Compound	System	Method	Remark	Result
Si dangling bond (backed by two N and one O) with added OH near the interface of Si4O5N2 on Si(001)	4.1 angstroms inside the Si4O5N2 (amorphous) from interface 1	HISS	one site in one model; the site was built around H, so may be tight; a lower structure may be missing; not checked against measurements	binding energy (positive if bound) relative to a free OH radical (charge 0 before and after) 4.24 eV; binding energy (positive if bound) relative to a free OH radical (Fermi level at the VBM of Si) 4.18 eV; binding energy (positive if bound) relative to a free OH radical (Fermi level at mid-gap of Si) 4.24 eV; binding energy (positive if bound) relative to a free OH radical (Fermi level at the CBM of Si) 4.24 eV
Si dangling bond (backed by two O and one Ge) with added OH near the interface of SiO2 on Ge(001)	1.1 angstroms inside the SiO2 (amorphous) from interface 2	HISS	one site in one model; the site was built around H, so may be tight; a lower structure may be missing; not checked against measurements	binding energy (positive if bound) relative to a free OH radical (Fermi level at the VBM of Ge) 4.31 eV; binding energy (positive if bound) relative to a free OH radical (Fermi level at mid-gap of Ge) 4.77 eV; binding energy (positive if bound) relative to a free OH radical (Fermi level at the CBM of Ge) 5.24 eV
Si dangling bond (backed by one Ge, one O and one Si) with added OH near the interface of HfO2/SiO2 on Si0.5Ge0.5(001) strained to Si	0.6 Å from interface 1 into the Si0.5Ge0.5, whose upper (001) face abuts SiO2	r²SCAN	one site in one model; the site was built around H, so may be tight; a lower structure may be missing; not checked against measurements	binding energy (positive if bound) relative to a free OH radical (charge 0 before and after) 4.97 eV; binding energy (positive if bound) relative to a free OH radical (Fermi level at the VBM of Si0.5Ge0.5) 4.97 eV; binding energy (positive if bound) relative to a free OH radical (Fermi level at mid-gap of Si0.5Ge0.5) 4.97 eV; binding energy (positive if bound) relative to a free OH radical (Fermi level at the CBM of Si0.5Ge0.5) 4.97 eV
Si dangling bond (backed by three Si) with added OH near the interface of nitrided SiO2 on Si(001)	in the silicon, 1.4 Å away from interface 1	HISS	one site in one model; the site was built around H, so may be tight; a lower structure may be missing; not checked against measurements	binding energy (positive if bound) relative to a free OH radical (charge 0 before and after) 4.72 eV; binding energy (positive if bound) relative to a free OH radical (Fermi level at the VBM of Si) 4.69 eV; binding energy (positive if bound) relative to a free OH radical (Fermi level at mid-gap of Si) 4.72 eV; binding energy (positive if bound) relative to a free OH radical (Fermi level at the CBM of Si) 4.47 eV